Simulation summary

With HSE06 (partly with r2SCAN force constants) + T-matrix and Boltzmann transport, we obtain for a Ta-on-Al substitution (Ta(Al)) in wurtzite aluminum nitride (charge state +2, free-carrier scattering neglected, defect concentration 1 × 10²⁰ cm⁻³, directionally averaged) (remark: the same calculation in r2SCAN missed its lab check on dopants that give free carriers; the defect's scattering is probably a little low) a lattice contribution to thermal conductivity at room temperature including boundary scattering with Lb = 20 nm of 27.0 W/m-K, a lattice contribution to thermal conductivity at room temperature including boundary scattering with Lb = 100 nm of 51.1 W/m-K and a lattice contribution to thermal conductivity at room temperature including boundary scattering with Lb = 1000 nm of 71.8 W/m-K.